Simulation summary

DFT (PBEsol) gives GaAl3As3Sb [Pmm2] a computed lowest direct band-gap energy E_dir of 0.789 eV. hybrid DFT (HSE06) predicts that Hf2ZrGeO8 [P2/m] has a computed lowest direct band-gap energy E_dir of 4.325 eV.